First-principles data

crystal, symmetry, theory, result
K2U(BO3)2, R-3m, HSE06, calculated minimum direct band gap 3.09 eV
Cs2YHg3F12, R-3m, r²SCAN, Y 4d partial density of states at the Fermi level per eV per Y atom 0.004; Hg 5d partial density of states at the Fermi level per eV per Hg atom 0.41; F 2p partial density of states at the Fermi level per eV per F atom 0.17
ScPt5Ge, P4/mmm, r²SCAN, electron occupation of the 4p subshell per germanium atom 2.9; occupied Ge 4p band center relative to the Fermi level -4.67 eV
Ca2CoCuN, P4/mmm, r²SCAN, imaginary part of the interband dielectric function at 0.5 eV 32; imaginary part of the interband dielectric function at 0.75 eV 15; imaginary part of the interband dielectric function at 1 eV 16; imaginary part of the interband dielectric function at 1.25 eV 18; imaginary part of the interband dielectric function at 1.5 eV 15; imaginary part of the interband dielectric function at 2 eV 13